crystal  symmetry  case  method  computed minimum direct energy gap [eV]  experimental value
AlInN₂  P3m1, No. 156  (112̄0) facet, d_slab = 6.6 Å  HSE06@PBE  2.175  Al0.5In0.5N (alloy, wurtzite, P63mc): optical gap = 2.56 eV (film, sputtered on sapphire, degenerate n-type 10^20-10^21 cm-3, Burstein-Moss shifted)